First-principles data

Within DFT-r2SCAN, the (110) surface of Y4ON3 (Pm-3m) (ending in half a plane of Y2N2 over Y2ON) is found to have a surface formation energy of 1.74 J/m².
Within DFT-HSE06, interstitial H in hexagonal La2O3 (P-3m1) is found to have a metastable (+1/0) level relative to the valence band maximum of 4.95 eV, a metastable (+1/0) level's depth below the conduction band minimum of 0.35 eV, a metastable (0/-1) level relative to the valence band maximum of 1.73 eV and a metastable (0/-1) level's depth below the conduction band minimum of 3.58 eV.
Bi$_{2}$Ge$_{2}$S$_{5}$ (P$\bar{3}$m1) was studied in r2SCAN+rVV10, where its exfoliation energy normalised by in-plane area equals 17.5 meV/Å², its E$_{exfol}$/atom equals 26 meV per atom and its ionization potential (IP) of the isolated layer equals 5.92 eV.
Within DFT-r2SCAN, a (001) slab of CuHfGe$_{2}$ (P4/nmm) (outermost layer Hf, subsurface Ge) is found to have an electron work function of 3.39 eV.
Within DFT-HSE06, a (110) slab of V$_{3}$Ga$_{2}$MgO$_{8}$ (C2/m) (outermost layer V, subsurface Ga, from the bulk band edges) is found to have a valence band maximum below the vacuum level of 4.68 eV.
Within r2SCAN with HSE06 band edges, the O vacancy (VO) in LiNbO3-type TiMgO$_{3}$ (R3c) (in the growth that favours it most) (remark: further charges may be stable) is found to have a ΔE$_{f}$(q = +2) with the Fermi energy at the VBM of -5.45 eV, a ΔE$_{f}$(q = +1) with the Fermi energy at the VBM of -1.81 eV and a ΔE$_{f}$(q = 0) with the Fermi energy at the VBM of 2.33 eV.
Within r2SCAN+rVV10 with HSE06 band edges, Li incorporated on the Be sublattice (LiBe) in BeHg$_{4}$Se$_{5}$ (I$\bar{4}$) is found to have a (0/-1) level relative to the valence band maximum of 0.01 eV and a (0/-1) level's depth below the conduction band minimum of 0.60 eV.
Al incorporated on the Zr sublattice (AlZr) in Ti$_{2}$ZrPb$_{3}$O$_{9}$ (Cm) (in the growth that favours it most) was studied in r2SCAN with HSE06 band edges (remark: further charges may be stable), where its ΔE$_{f}$(q = +1) with the Fermi energy at the VBM equals 1.45 eV, its ΔE$_{f}$(q = 0) with the Fermi energy at the VBM equals 1.58 eV and its ΔE$_{f}$(q = -1) with the Fermi energy at the VBM equals 1.79 eV.
A Bi-on-O antisite defect (BiO) in BiY$_{3}$O$_{3}$ (C2/m) (site 4i at 0.06 0 0.19, in the growth that favours it most) was studied in r2SCAN with HSE06 band edges (remark: further charges may be stable), where its E$_{form}$ (E$_{F}$ at midgap) equals 2.26 eV.
N incorporated on the S sublattice (NS) in CuYS$_{2}$ (Pnma) (site 4c at 0.3 0.25 0.26, in the growth that favours it most) was studied in r2SCAN with HSE06 band edges (remark: further charges may be stable), where its ΔE$_{f}$(q = +1) with the Fermi energy at the VBM equals 3.90 eV and its ΔE$_{f}$(q = -1) with the Fermi energy at the VBM equals 3.18 eV.
Within r2SCAN+rVV10 with HSE06 band edges, Mg incorporated on the Y sublattice (MgY) in CdYCsSe$_{3}$ (Cmcm) is found to have a (0/-1) level relative to the valence band maximum of 0.84 eV and a (0/-1) level's depth below the conduction band minimum of 2.30 eV.
A random alloy of Li0.25Ag0.75TaO3 (R3c) was studied in DFT-HSE06, where its calculated band gap with SOC equals 3.66 eV and its calculated minimum direct band gap equals 3.83 eV.
Within DFT-HSE06, F incorporated on the S sublattice (FS) in BeHgS$_{2}$ (Pna2$_{1}$) (site 4a at 0.11 0.16 0.6) is found to have a (+1/-1) level relative to the valence band maximum of 1.80 eV and a (+1/-1) level's depth below the conduction band minimum of 0.78 eV.
A (110) slab of rock-salt YSe (outermost layer YSe, subsurface YSe) was studied in DFT-r2SCAN, where its electron work function equals 2.82 eV.
Within DFT-r2SCAN, a complex of the Al vacancy and Mg incorporated on the Al sublattice (VAl–MgAl) in rhombohedral perovskite AlLaO$_{3}$ is found to have an E$_{b}$ (positive = bound) for Mg$_{\mathrm{Al}}^{-1}$ + V$_{\mathrm{Al}}^{-3}$ -> (Mg$_{\mathrm{Al}}$-V$_{\mathrm{Al}}$)$^{-4}$ of -0.54 eV.
Within DFT-r2SCAN, the Na6CoS4 (11-20) surface (P63mc) (Na (out of NaS) termination above S (out of NaS), Na, Na2CoS2, Na, NaS, NaS and Na) is found to have a surface formation energy of 0.43 J/m².